Task: estimate the DFT (PBEsol) result for Cd3MgS2Se2 in R3m.
Answer: elastic stiffness c13 38.87 GPa, elastic stiffness c33 87.12 GPa, elastic stiffness c44 14.06 GPa, Voigt-Reuss-Hill Poisson ratio ν_VRH 0.365, polycrystalline longitudinal sound velocity 4.051 km s⁻¹ and polycrystalline transverse sound velocity 1.869 km s⁻¹

Task: estimate the DFT (PBEsol) result for CaBi2ZrO6 in R-3, no. 148.
Answer: elastic stiffness c13 39.81 GPa, elastic stiffness c33 129.8 GPa, elastic stiffness c44 46.14 GPa, Voigt-Reuss-Hill Poisson ratio ν_VRH 0.260, polycrystalline longitudinal sound velocity 4.587 km s⁻¹ and polycrystalline transverse sound velocity 2.611 km s⁻¹

Task: estimate the DFT (PBEsol) result for InAsO4 in I41/amd.
Answer: elastic stiffness c13 115.5 GPa, elastic stiffness c33 351.2 GPa, elastic stiffness c44 59.70 GPa, Voigt-Reuss-Hill Poisson ratio ν_VRH 0.326, polycrystalline longitudinal sound velocity 6.059 km s⁻¹ and polycrystalline transverse sound velocity 3.077 km s⁻¹

Task: estimate the r2SCAN meta-GGA result for Zr2ZnN in R-3m.
Answer: elastic stiffness c13 84.07 GPa, elastic stiffness c33 199.8 GPa, elastic stiffness c44 74.21 GPa, Voigt-Reuss-Hill Poisson ratio ν_VRH 0.269, polycrystalline longitudinal sound velocity 5.877 km s⁻¹ and polycrystalline transverse sound velocity 3.303 km s⁻¹